DFT results

hexagonal tantalum diboride (P6/mmm, no. 191), Ni hopping between interstitial positions
functional: PBEsol on r2SCAN geometries
remark: not checked against measurements
energy of the true interstitial relative to the lowest-energy configuration, in which it occupies a host site: 2.72 eV